* rhombohedral CoNi (R-3m), (10-10) slab, d_slab = 5.6 Å: DFT-PBEsol E_surf 2.8 J/m2
* cubic LiRuGa2 (Fm-3m), (110) slab, d_slab = 10.7 Å: DFT (r2SCAN) (remark: doubtful: it includes the strain energy of another functional's geometry) E_surf 1.1 J/m2
* tetragonal ordered PbS0.5Se0.5 (P4mm), (110) slab, d_slab = 18.4 Å: PET-OMAD-S (machine-learned potential) E_surf 0.2 J/m2
* orthorhombic GaAlO3 (Pmn21), (100) slab, d_slab = 6.1 Å: DFT-PBEsol (remark: doubtful: the cells may differ in a second way, such as a distortion that only some of them made, so their differences needn't come from the stated change) E_surf 0.9 J/m2
* orthorhombic ordered Ge0.5Si0.5O2 (C2221), (110) slab, d_slab = 15.0 Å: LAK (remark: doubtful: it includes the strain energy of another functional's geometry) E_surf 1.2 J/m2
* trigonal Fe3Co2Ni (P-3m1), (11-20) slab, d_slab = 8.0 Å: r2SCAN+rVV10 (remark: doubtful: it includes the strain energy of another functional's geometry) E_surf 2.6 J/m2
* orthorhombic VNbS4 (Cmmm), (010) slab, d_slab = 8.3 Å: DFT-PBEsol E_surf 0.4 J/m2
* monoclinic dicopper tin trisulfide (Cc), (010) slab, d_slab = 5.7 Å: MACE-MPA-0 (machine-learned potential) E_surf 0.4 J/m2
* tetragonal HfTa2C3 (I4/mmm), (001) slab, d_slab = 6.7 Å: DFT (r2SCAN) E_surf 1.7 J/m2
* tetragonal LaSbTe (P4/nmm), (100) slab, d_slab = 11.1 Å: DFT-PBEsol (remark: doubtful: it includes the strain energy of another functional's geometry) E_surf 0.9 J/m2
* dhcp cobalt metal (P63/mmc), (0001) slab, d_slab = 13.9 Å: DFT-PBEsol E_surf 2.5 J/m2; vs lab value: Co (Fm-3m): mean surface energy 1.95 J/m² (solid at melting point)
* zinc-blende gallium monophosphide (F-43m), (110) slab, d_slab = 15.4 Å: PBE+D3 (remark: doubtful: it includes the strain energy of another functional's geometry) E_surf 1.0 J/m2; vs lab value: surface energy 1.9 J/m² (zinc-blende, (110) face)
* trigonal ScCuTe2 (P3m1), (11-20) slab, d_slab = 6.4 Å: RPBE (remark: doubtful: it includes the strain energy of another functional's geometry) E_surf 0.3 J/m2
* tetragonal ZrCd2 (I4/mmm), (110) slab, d_slab = 4.4 Å: DFT-PBEsol E_surf 1.3 J/m2
* trigonal ordered Mg0.5Cd0.5Te (P3m1), (11-20) slab, d_slab = 4.6 Å: DFT-PBEsol E_surf 0.3 J/m2
* rock-salt europous oxide, (110) slab, d_slab = 7.0 Å: DFT-PBEsol E_surf 1.2 J/m2
* rhombohedral PtAgCu3 (R3m), (11-20) slab, d_slab = 5.5 Å: SevenNet-0 (machine-learned potential) E_surf 1.4 J/m2
* orthorhombic VMoCo2Si2 (Pmn21), (100) slab, d_slab = 5.3 Å: DFT (LDA) (remark: doubtful: it includes the strain energy of another functional's geometry) E_surf 3.5 J/m2
* GaAlNP (P3m1), (11-20) surface, 7.0 Å film: DFT-PBE (remark: doubtful: it includes the strain energy of another functional's geometry) E_surf 0.4 J/m2
* wurtzite cadmium(II) telluride (P63mc), (10-10) slab, d_slab = 12.1 Å: PBE+D3 (remark: doubtful: it includes the strain energy of another functional's geometry) E_surf 0.4 J/m2
* orthorhombic ordered Hg0.4Zn0.6S0.8Se0.2 (Imm2), (010) slab, d_slab = 4.0 Å: DFT (LDA) E_surf 0.4 J/m2
* fcc elemental ruthenium, (111) slab, d_slab = 13.2 Å: MACE-MPA-0 (machine-learned potential) E_surf 2.3 J/m2
* monoclinic Ge2ScSbTe5 (Cm), (010) slab, d_slab = 8.9 Å: DFT (r2SCAN) (remark: doubtful: it includes the strain energy of another functional's geometry) E_surf 0.2 J/m2
* PtCo2Si6 (Immm), (001) surface, 17.3 Å film: DFT (r2SCAN) E_surf 1.9 J/m2
* tetragonal ordered Zr0.5Hf0.5O2 (I-4m2), (100) slab, d_slab = 4.0 Å: DFT-PBE E_surf 0.8 J/m2
* L10 CoPt (P4/mmm), (110) surface, 7.5 Å film: DFT-PBEsol E_surf 2.6 J/m2
* cubic IrCoAl2 (Fm-3m), (110) slab, d_slab = 12.4 Å: MACE-MPA-0 (machine-learned potential) E_surf 1.9 J/m2
* Li2AuGa (F-43m), (110) surface, 6.5 Å film: DFT-PBEsol E_surf 1.0 J/m2
* rhombohedral ordered KCl0.5I0.5 (R-3m), (11-20) slab, d_slab = 6.8 Å: PET-MAD-S 1.6 (machine-learned potential) E_surf 0.2 J/m2
* orthorhombic AuCuSn8 (C222), (010) slab, d_slab = 12.2 Å: DFT-PBEsol (remark: doubtful: it includes the strain energy of another functional's geometry) E_surf 0.5 J/m2
* tetragonal RuIn3 (P42/mnm), (001) slab, d_slab = 7.2 Å: DFT-PBE (remark: doubtful: it includes the strain energy of another functional's geometry) E_surf 1.3 J/m2
* monoclinic Ag3In2BiO6 (C2/m), (010) slab, d_slab = 5.1 Å: DFT-PBEsol E_surf 0.9 J/m2